Calculations on tetragonal tantalum phosphide [I4_1md] with MACE-MPA-0 (machine-learned potential) yield a lowest zone-centre optic mode frequency (negative when imaginary) of 102.2 cm^-1.
With MACE-MPA-0+D3(BJ) (machine-learned potential), we obtain for monoclinic MgCdZn2S4 [Pm] a lowest zone-centre optic mode frequency (negative when imaginary) of 48.48 cm^-1.
Calculations on cubic Fe3Ag [Pm-3m] with PBE yield a lowest zone-centre optic mode frequency (negative when imaginary) of 175.8 cm^-1.
Calculations on trigonal Cd2STe [P3m1] (+4.5% biaxial strain parallel to (0001)) with PBEsol yield a lowest zone-centre optic mode frequency (negative when imaginary) of 32.40 cm^-1.
With MACE-MPA-0 (machine-learned potential), we obtain for Be4TeS7 [F-43m] a lowest zone-centre optic mode frequency (negative when imaginary) of -67.03 cm^-1.
Calculations on trigonal MgCdPI [P3m1] (+0.5% biaxial strain parallel to (0001)) with PET-OMAD-S+D3(BJ) (machine-learned potential) yield a lowest zone-centre optic mode frequency (negative when imaginary) of 33.14 cm^-1.
With SevenNet-l3i5 (machine-learned potential), we obtain for tetragonal RhCuAl4 [P4/mmm] a lowest zone-centre optic mode frequency (negative when imaginary) of -58.25 cm^-1.
Calculations on Ag2Ge2O3 [R-3m] (at 3 GPa) with PBEsol yield a lowest zone-centre optic mode frequency (negative when imaginary) of -124.1 cm^-1.
With rigid-ion Morse (force field), we obtain for Ruddlesden-Popper barium orthostannate [I4/mmm] (-2.4% biaxial strain parallel to (001)) a lowest zone-centre optic mode frequency (negative when imaginary) of 89.20 cm^-1.
Calculations on CdZnSeTe [R3m] with PET-OMat-S (machine-learned potential) yield a lowest zone-centre optic mode frequency (negative when imaginary) of 38.07 cm^-1.
With PBEsol, we obtain for orthorhombic InAl3P2As2 [Pmm2] (+3% biaxial strain parallel to (010)) a lowest zone-centre optic mode frequency (negative when imaginary) of 63.10 cm^-1.
With r2SCAN, we obtain for tetragonal Cu2ZnTiS4 [I-42m] a lowest zone-centre optic mode frequency (negative when imaginary) of 75.39 cm^-1.
With PBEsol, we obtain for cubic Cd2YNbO6 [Fm-3m] a lowest zone-centre optic mode frequency (negative when imaginary) of -312.4 cm^-1.
Calculations on orthorhombic SnSi3O8 [Cmmm] (+1.2% axial strain in the [100] direction) with PBEsol yield a lowest zone-centre optic mode frequency (negative when imaginary) of 180.8 cm^-1, an orientationally averaged electronic relative permittivity εr,∞ of 3.757 and a direction-averaged n(0) of 1.938.
With SevenNet-l3i5 (machine-learned potential), we obtain for VTaWC3 [P3m1] a lowest zone-centre optic mode frequency (negative when imaginary) of 69.28 cm^-1.
Calculations on orthorhombic Al3P2As [Imm2] with PBEsol yield a lowest zone-centre optic mode frequency (negative when imaginary) of 105.8 cm^-1, an orientationally averaged electronic relative permittivity εr,∞ of 8.721 and a direction-averaged n(0) of 2.953.
Calculations on a sheet of AuInS2 (on the lattice of AuInSe2) with PET-OMAD-S (machine-learned potential) yield a lowest zone-centre optic mode frequency (negative when imaginary) of 20.84 cm^-1.
Calculations on tetragonal Sn2GeSi [P-4m2] (-1% biaxial strain parallel to (001)) with PBE+D3(BJ) yield a lowest zone-centre optic mode frequency (negative when imaginary) of 51.69 cm^-1.
With LDA, we obtain for orthorhombic chromium monoboride a lowest zone-centre optic mode frequency (negative when imaginary) of 289.4 cm^-1.
Calculations on monoclinic CaMgZn4As4 [P2/m] (-1.2% biaxial strain parallel to (001)) with PET-OMAD-S (machine-learned potential) yield a lowest zone-centre optic mode frequency (negative when imaginary) of 61.52 cm^-1.
With PET-OMat-S+D3(BJ) (machine-learned potential), we obtain for InGa5P6 [Cm] a lowest zone-centre optic mode frequency (negative when imaginary) of 49.12 cm^-1.
With PET-MAD-S 1.6 (machine-learned potential), we obtain for trigonal InGaN2 [P3m1] (pressure: 8 GPa) a lowest zone-centre optic mode frequency (negative when imaginary) of 107.4 cm^-1.
With PET-OMat-S+D3(BJ) (machine-learned potential), we obtain for monoclinic InGaAlN3 [Cm] a lowest zone-centre optic mode frequency (negative when imaginary) of 92.05 cm^-1.
Calculations on Pb2HfTiO6 [I4mm] with PBEsol yield a lowest zone-centre optic mode frequency (negative when imaginary) of -36.21 cm^-1, an orientationally averaged electronic relative permittivity εr,∞ of 6.906, a direction-averaged n(0) of 2.628 and a birefringence (ne − no) of -0.055.